Simulation summary

According to hybrid DFT (HSE06), orthorhombic In$_3$AsSb$_2$ (Cmc2$_1$, #36) (remark: doubtful: it includes the strain energy of another functional's geometry) has a formation energy of -0.04 eV atom⁻¹.